Simulation summary

* Y3InS (Pm-3m): r2SCAN meta-GGA mass density 5.014 g/cm³, average distance from each atom to its closest neighbor 2.791 Å, unit cell dimension a 5.155 Å, ⟨d⟩ from the Y site to its 2 NNs 2.577 Å
* Ba2SrZn2 (P-3m1): r2SCAN meta-GGA mass density 4.285 g/cm³, average distance from each atom to its closest neighbor 3.305 Å, unit cell dimension a 5.592 Å, unit-cell parameter c 7.055 Å, ⟨d⟩ from the Zn site to its 11 NNs 3.542 Å
* monoclinic BaCO3 (P2_1/m): r2SCAN meta-GGA mass density 4.192 g/cm³, average distance from each atom to its closest neighbor 1.575 Å, unit cell dimension a 4.545 Å, b 5.307 Å, unit-cell parameter c 6.838 Å, β angle of the conventional unit cell 108.6 °; vs lab value: BaCO3 (Pnma): density 4.3 g/cm³ (synthetic)
* Cd5PbS6 (R3): HSE06 hybrid DFT mass density 4.947 g/cm³, average distance from each atom to its closest neighbor 2.560 Å, unit cell dimension a 7.422 Å, unit-cell parameter c 20.30 Å, ⟨d⟩ from the S site to its 4 NNs 2.603 Å